formula	system	theory	remark	result
aqueous [Ta(C3H4O3)(OH)3(H2O)] complex	octahedral, singlet, ligand bound by 1 alcohol O and 1 carboxyl O; ligand, in any protonation state: L-lactate	ωB97M-V/SMD//B3LYP-D4 with 12 explicit outer waters	-	total charge on the outer waters from IAO population analysis 0.09 e
clean Si(001)-(2×1) under −3.0% biaxial strain	reaction As (second layer) + Si (top layer) → As (top layer) + Si (second layer) (direct exchange between the top two layers; the two bonded atoms swap places directly, with no adatom or vacancy to help), 2.22 nm² surface cell	rev-vdW-DF2//r2SCAN+rVV10	not checked against measurements; a bare dimer is flat rather than buckled in some state	E_rxn -0.93 eV
amorphous Ta2O5 with 4.7 OH per nm²	reaction O-H* + HfCl4 → O-HfCl3* + HCl at a full inhibitor layer of bis(dimethylamino)dimethylsilane (bound by SiMe2(NMe2)2 + H* → SiC4H12N* + C2H7N; 3.1 per nm²), less one molecule per cell,, 1.27 nm² cell	r2SCAN+rVV10	one patch of a glass that a learned potential made; other bonds change too; the slab has a lower form	length of the reacting H–Cl bond in the transition-state structure 1.39 Å; length of the reacting Hf–O bond in the transition-state structure 1.99 Å; length of the reacting O–H bond in the transition-state structure 1.48 Å; length of the reacting Hf–Cl bond in the transition-state structure 2.78 Å
chlorine incorporated in place of oxygen in a low-density amorphous InGaZnO4 network (mass density 4.75 g/cm³)	on the oxygen site formerly bound to gallium at 1.88 Å, zinc at 2.01 Å and indium at 2.26 and 2.45 Å	HSE06	a learned potential made the glass; not checked against measurements; one site in one model	O vacancy filling energy relative to ½Cl2 (q = 0 empty, q = +1 filled, E_F at the CBM, negative if exothermic) -2.00 eV; O vacancy filling energy relative to ½Cl2 (q = +2 empty, q = +1 filled, E_F at the CBM, negative if exothermic) -2.13 eV
In- and Ta-codoped o-HfO2 (Pca2₁), In at 3.12% and Ta at 3.12% of the cation sublattice	cell relaxed to zero stress, single Hf30InTaO64 SQS, lowest-energy polarization inversion path found with no imposed uniformity, 32 f.u.	r2SCAN+rVV10	not checked against measurements	switching barrier E_b 59.2 meV per formula unit
wurtzite CdS	Co_i defect, chemical potentials referenced to the elemental phases	r2SCAN+rVV10 with HSE06 band edges	a lower state may be missing; not checked against measurements	energy of defect formation with the Fermi level at the gap centre 1.27 eV; preferred defect charge q with the electron chemical potential at mid-gap 1 e
WCl5 adsorbed on Si-terminated tetragonal WSi2(112)	-	optB88-vdW//rev-vdW-DF2	the same calculation in rev-vdW-DF2 missed its lab check on binding energies	harmonic-oscillator adsorption free energy at 10 Pa, 200 °C -1.44 eV; harmonic-oscillator adsorption free energy at 10 Pa, 300 °C -1.15 eV; harmonic-oscillator adsorption free energy at 10 Pa, 400 °C -0.87 eV
4H-SiC	F_C–N_C center, 4H polytype, charge +1, spin 1/2, on the hexagonal site of C and the quasi-cubic site of C, about C1 symmetry, nucleus: C with 4 Si at 1.88 Å, 4.93 Å from the atom with the most spin	r2SCAN on HSE06 geometries	this charge is never the stable one; in a test radical the isotropic part was over 25% off the all-electron value	¹³C Fermi contact term a 35.9 MHz; b(¹³C) (where A∥ = a + 2b) 3.01 MHz